First-principles data

amorphous In-Zn-O with In:Zn = 1:1, Zn atom (bonded to 5 O at 1.95 to 2.27 Å), quenched sample no. 3, free of defects by r2SCAN (remark: such values missed their lab check; a learned potential made the glass; the sign means little, as η is near 1) → C_Q(⁶⁷Zn) 19.1 MHz, η_Q 0.93
reactant complex of the gas-phase reaction Si(CH3)3(N(CH3)2) + HOSiH2OSiH2OH → Si(CH3)3(OSiH2OSiH2OH) + HN(CH3)2, singlet; second reactant: a molecular model of a pair of neighbouring silanols; surface modeled: silica by r2SCAN-D4//ωB97X-D3(BJ) (remark: not checked against measurements) → enthalpy at 298 K with respect to the infinitely separated reactants -53.0 kJ/mol
hydrogen interstitial (H_i) in a-In-Ga-Zn-O with In:Ga:Zn = 1:1:2, O of the OH group coordinated to 2 In + 1 Zn, avg. of 6 sites, ε_F at CBM, vs. 1/2 H2 by HSE06 (remark: a learned potential made the glass; not checked against measurements) → E_f (q = +1) -0.62 eV
CuAl in C2/m, interstitial Cu, in an open site, not as a dumbbell, lowest such form found, cell with β = 125° by r2SCAN + dilute-defect thermodynamics (remark: not checked against measurements) → Arrhenius formation energy at 300 °C at exact stoichiometry 0.53 eV, Arrhenius formation energy at 300 °C in Al-rich material (0.2 at.% excess Al) 0.79 eV, Arrhenius formation energy at 300 °C in Cu-rich material (0.2 at.% excess Cu) 0.31 eV
CH3CH(CH3)OH* → CH3C(CH3)OH* + H* on EtCp-precovered Ru(0001) (1.9 EtCp/nm²), simulation cell of 1.59 nm² in the surface plane by harmonic transition-state theory on RPBE//rev-vdW-DF2 (remark: any barrier to entering the layer is left out; may be too fast, as any rise to the separated fragments isn't counted) → log10(s_r) at 300 °C, with s_r the reactive sticking coefficient without blocking by the layer -19.2
amorphous Ga2O3, Ga atom (bonded to 4 O and 1 H; to 4 O without the defect; 1.75 Å from the defect) at interstitial H (charge -1; as H on metal; nearest metals Ga at 1.7 Å, Ga at 1.8 Å, Ga at 2.6 Å, Ga at 3.2 Å and Ga at 3.4 Å) by HSE06 on r2SCAN geometries (remark: such values missed their lab check; a learned potential made the glass; usually not the lowest form at this charge) → ⁷¹Ga quadrupolar coupling constant C_Q 14.6 MHz
α-germanium, substitutional beryllium impurity by r2SCAN → r_min(Be–Ge), charge state q = -2 2.23 Å, Be dopant offset from the lattice site at q = -2 0.08 Å
an isolated pair of neutral Li and As atoms, lowest electronic state found, spin-unrestricted by scalar-relativistic r2SCAN → 2M_S at R = 0.8 Å 0.00, 2M_S at R = 0.9 Å 0.00, 2M_S at R = 1 Å 0.00, 2M_S at R = 1.1 Å 0.00, 2M_S at R = 1.2 Å 0.00, 2M_S at R = 1.3 Å 0.00
3C-SiC in F-43m, interstitial Na, charge +1, no free-carrier scattering, 1e20 defects/cm³ by r2SCAN + T-matrix and Boltzmann transport (remark: this method missed its lab check on dopants that give free carriers; the defect's scattering is probably a little low; may not be converged in the phonon mesh) → κ_lat at room temperature with boundary scattering (L = 20 nm) 27.5 W m-1 K-1, κ_lat at room temperature with boundary scattering (L = 100 nm) 60.9 W m-1 K-1, κ_lat at room temperature with boundary scattering (L = 1000 nm) 124 W m-1 K-1
amorphous In-Ga-Zn oxide (In:Ga:Zn = 5:1:3), O atom (of a hydroxyl; neighbours In at 2.19 Å (which has 6 O), In at 2.21 Å (6 O), In at 2.44 Å (6 O); H at 0.966 Å; 0.97 Å from the defect) at interstitial H (charge +1; as a hydroxyl; nearest metals Zn at 2.3 Å, In at 2.6 Å, In at 2.7 Å, In at 2.7 Å and Zn at 3.0 Å) by HSE06 ΔSCF on r2SCAN geometries (remark: a learned potential made the glass; without the cell's charged background, about 0.2 eV higher per unit of positive charge) → O 1s core-level shift (CLS) from the mean O binding energy in the pristine film 1.79 eV
Hf3Ge2 in P4/mbm, r2SCAN structure by HSE06 + Boltzmann transport with a constant mean free path (remark: the same calculation in r2SCAN missed its lab check; a component's sign depends on the scattering that is assumed) → ordinary Hall coefficient R_0 at 295 K in a weak field parallel to a (negative for electron-like carriers) 0.642 ×10⁻¹⁰ m³/C, ordinary weak-field Hall coefficient at 295 K with the field along the c axis (negative for electron-like carriers) 3.70 ×10⁻¹⁰ m³/C, ordinary Hall effect (OHE) coefficient averaged over orientations at 295 K (weak field, negative for electrons) 1.66 ×10⁻¹⁰ m³/C
Co on free-standing 1L h-BN with a V_B under +2% biaxial strain (tensile) by rev-vdW-DF2 on r2SCAN+rVV10 geometries (remark: the same calculation in r2SCAN+rVV10 missed its lab check) → −ΔE_ads at the most stable site, relative to the free atom 8.55 eV, energy of the transition state for crossing the sheet, with the free atom as zero -8.01 eV, energy at the global minimum site vs. adatom on the pristine sheet -7.93 eV, transition-state energy for passing through the sheet, relative to an adatom on the pristine sheet -7.38 eV
monoclinic zirconia, substitutional carbon on the oxygen site, charge -1, spin 1/2, on the O site with 4 Zr at a mean 2.21 Å, about C1 symmetry, nucleus: Zr with 6 O at 2.10 to 2.25 Å and 1 C at 2.24 Å, 2.24 Å from the atom with the most spin by PBEsol on HSE06 geometries (remark: this charge is never the stable one) → ⁹¹Zr quadrupole coupling constant C_Q 30.9 MHz, N↑ − N↓ in the atom's Voronoi cell 0.001 electrons
gas-phase dissociative electron attachment e⁻ + Mo(NtBu)Br2 → Mo(NtBu)Br + Br⁻ by B2GP-PLYP-D3(BJ)//ωB97X-D3(BJ) (remark: not checked against measurements) → thermodynamic threshold energy at 0 K 0.55 eV
adsorbed copper cluster of 4 atoms on the clean Ti-terminated TiN(111) surface, most stable configuration found, no reaction with the surface by r2SCAN+rVV10 (remark: this method missed its lab check; the program warned about an electronic state; the slab's magnetism may be an artefact) → energy released per atom when isolated adatoms aggregate into the cluster (positive if exothermic) 0.27 eV, binding energy of one atom to the rest of the adsorbed cluster, relative to an isolated adatom (positive if bound) 0.34 eV, per-atom energy with the bulk metal as zero 0.05 eV, cluster binding energy per atom with respect to atoms in vacuum (> 0 if bound) 4.08 eV, energy to split into supported clusters of 2 and 2 atoms 0.51 eV
gaseous RuO(OH)⁻, singlet, anion of: hydroxooxoruthenium by ωB97X-D3(BJ) (remark: a ground state's spin is unsure) → shortest centre–ligand Ru–O bond distance 1.664 Å, longest center-to-ligand Ru–O distance 1.891 Å, O–Ru–O interatomic angle 156 °
gaseous WF4(NH2), name: amidotetrafluorotungsten by ωB97X-D3(BJ) → zero-point energy correction 0.968 eV, lowest normal-mode frequency (harmonic) 144 cm-1, highest vibrational frequency in the harmonic approximation 3662 cm-1
bare Mo(110), MoO2Cl2 adsorbed on a full inhibitor layer of isopropanol (bound by iPrOH → C3H7O* + ½ H2; 3.9 per nm²), less one molecule per cell,, 1.54 nm² cell, gas at 10 Pa by transition-state theory on r2SCAN+rVV10 (remark: not checked against measurements; the inhibitors move aside, over an unknown barrier; with estimated vibrations) → log10 of the equilibrium site occupancy (fraction of sites) by the intact molecule at 400 °C, neglecting reactions 0.0
transition state (TS) of Si(OCH3)3(CH2CH2CH3)(g) + cyclo[OSiH2OSiH2OSiH2OSiH2](g) → Si(OCH3)2(CH2CH2CH3)(OSiH2OSiH2OSiH2OSiH2OCH3)(g), singlet path; second reactant: a molecular model of a siloxane ring of four Si; surface modeled: silica by ωB97X-D3(BJ) → Si-O distance (longer forming bond) 1.78 Å, Si-O Mayer bond order (longer forming bond) 0.74
Cl on O's site in amorphous In-Ga-Zn oxide (In:Ga:Zn = 4:2:3), charge -1, as a chloride ion, with two electrons trapped near it, with Cl bonded to In at 2.56 Å, In at 2.56 Å, In at 2.60 Å by r2SCAN (remark: a learned potential made the glass; in a larger cell the conduction band may take its electrons) → highest harmonic frequency from a partial Hessian of the defect atoms only 270 cm-1, net Bader charge of that chlorine atom -0.66 e
Al-substituted rutile TiO2 with interstitial lithium (16-f.u. supercell, 1 Al_Ti, 1 Li_i), most stable of the configurations tested, unstressed, monoclinic Cm, axes as in ideal rutile with a ≤ b by PBEsol (remark: the same calculation in r2SCAN+rVV10 missed its lab check; the rutile cell can't hold a distortion that may lower it; undoped rutile TiO2 comes out much too soft) → soft-mode frequency along the a axis 102 cm-1, ω_soft (E ∥ b) 83 cm-1, soft-mode frequency ω_s in the c direction 76 cm-1, a-axis soft-mode contribution normalized to the a-axis ionic dielectric constant 0.15, soft-mode fraction of the ionic dielectric constant along b 0.24, soft-mode fraction of the ionic dielectric constant along c 0.14
Al-doped rutile TiO2 with 2 Al replacing Ti and 1 O vacancy per 8 formula units, Cm (No. 8), one SQS, σ_ij = 0, ideal rutile frame with a ≤ b by PBEsol (remark: not checked against measurements) → lattice parameter a 4.568 Å, unit cell parameter b 4.568 Å, unit-cell dimension c 2.936 Å, V_f.u. 30.60 Å3, largest cell-angle deviation Δθ_max from 90° 2.3 °
solid Zr(C8H14NO2)2(OiPr)2 (C8H14NO2 has SMILES CCN(CC)C(=O)C=C(C)[O-]), molecular crystal, space group P21/c, Z = 4 in the primitive cell by rev-vdW-DF2 (remark: this method missed its lab check on differences between like compounds; this functional's sublimation energies depend on the pseudopotentials) → electronic sublimation energy (no vibrational corrections) 176.7 kJ/mol, molar enthalpy of sublimation at T = 298 K, taken as the electronic sublimation energy minus 2RT 171.7 kJ/mol, negative of the intermolecular lattice energy 194.3 kJ/mol, conformational energy change from the in-crystal to the relaxed gas-phase geometry -17.6 kJ/mol
pair of neutral Li and Mo atoms in vacuum, sign convention: + for a positive Mo end, state: lowest found by scalar-relativistic r2SCAN → μ(R = 0.1 Å) 0.46 D, μ(R = 0.125 Å) 0.45 D, μ(R = 0.15 Å) 0.46 D, μ(R = 0.2 Å) 0.49 D, μ(R = 0.25 Å) 0.55 D, μ(R = 0.3 Å) 0.65 D
combined attack of HF(aq) and H3O⁺(aq) that cleaves the Si–N bond in silicon nitride modeled as the cluster Si(NHSiH3)2F-NHSiH3, 3 extra explicit H2O, [preassociated etchant] = 1 M, associative mechanism by ωB97M-V/SMD//B3LYP-D4 (remark: this method missed its lab check; ωB97M-V's Si-N barriers are far below those from measured etch rates) → in vacuo electronic energy contribution to the free energy of activation at 25 °C 47.6 kJ/mol, continuum solvation term of the activation Gibbs energy ΔG‡ at 25 °C 2.9 kJ/mol, zero-point energy contribution to the Gibbs free energy of activation at 25 °C -9.8 kJ/mol, thermal enthalpy contribution to the Gibbs free energy of activation at 25 °C 2.5 kJ/mol, −TΔS contribution to ΔG‡ at 25 °C -7.0 kJ/mol
non-crystalline InGaZnO4 formed by cooling at 3 kelvin per picosecond, Ga atom (bonded to 4 O; 3.89 Å from the defect) at an O vacancy (charge 0; the missing O was bonded to 3 In; nearest metals In at 1.9 Å, In at 2.0 Å, In at 2.1 Å, Zn at 2.9 Å and Ga at 3.4 Å) by LAK on r2SCAN geometries (remark: such values missed their lab check; a learned potential made the glass) → ⁷¹Ga quadrupolar coupling constant C_Q 22.2 MHz
monoclinic WO3 (tungsten trioxide) in P21/c, substitutional antimony on the tungsten site by DD-RSH-CAM (remark: this method missed its lab check) → charge-state transition level (-1/0) referenced to the VBM 1.81 eV, charge-state transition level (-1/0) under the CBM 2.08 eV, charge-state transition level (-2/-1) referenced to the VBM 3.22 eV, charge-state transition level (-2/-1) under the CBM 0.67 eV
cubic Rh (rhodium) in Fm-3m, S_i diffusion, at the highest-energy saddle point for 3D diffusion, S coordinated by 4 Rh by r2SCAN → shortest S-Rh interatomic distance 2.03 Å, d(S–nearest ideal Rh site) 1.55 Å, jump length of S 1.64 Å
disordered RuO2 layer on Ru(0001), with 3.8 OH per nm² (a model of ruthenium's native oxide), reaction TiCl4 → TiCl3* + Cl*, 1.57 nm² supercell, gas pressure 10 Pa by transition-state theory on optB88-vdW//r2SCAN+rVV10 (remark: r2SCAN+rVV10 missed its lab check on sticking probabilities; a lower path may exist; a structure isn't fully relaxed; its electronic state is in doubt; one patch of a glass that a learned potential made; the product can fall back, so it assumes a further step that takes 1 s; the reference surface relaxed to a lower form) → log10 of the net rate per site in s⁻¹ at 150 °C, ignoring competing reactions -8.0, log10 of the net rate per site in s⁻¹ at 250 °C, ignoring competing reactions -6.4, log10 of the net rate per site in s⁻¹ at 350 °C, ignoring competing reactions -5.4, log10 of the net rate per site in s⁻¹ at 450 °C, ignoring competing reactions -4.6
α-cristobalite SiO2(101) with 4.9 single silanols per nm², C atom (in a molecule with no bond to the surface; bonded to 3 H and C; one of 3 alike) of intact adsorbed (3-aminopropyl)triethoxysilane, coverage 0.61 per nm² by r2SCAN ΔSCF on r2SCAN+rVV10 geometries (remark: its lab check passed, but had no case like this) → C 1s core-electron binding energy (CEBE) from the adsorbate-free substrate's vacuum level on a scale anchored to one measured line 290.21 eV
anatase polymorph of TiO2 doped substitutionally with 2 La (for Ti) and interstitially with 2 Li per 8 formula units, minimum-energy configuration among those examined, no residual stress, sp. gr. P-1, anatase parent-cell axes (a ≤ b), monodomain at constant strain and 0 K by LDA (remark: the same calculation in r2SCAN+rVV10 missed its lab check; the anatase cell is partly reconstructed) → average total (electronic + ionic) dielectric constant 38.6, static dielectric constant ε_0 in the a direction 53.0, ε_b(0) 36.6, static k value in the c direction 26.3
RhAl in Pm-3m, Mg on Al's site at the antiphase boundary on (110), with a shift of 1/2[1-11], after sliding sideways from the ideal structure by PBEsol on r2SCAN geometries (remark: not checked against measurements) → ΔE_seg (site adjacent to the fault plane, nearest position, negative = segregation favored) 0.426 eV, segregation energy at the lowest-energy site near the fault (negative = bound) 0.192 eV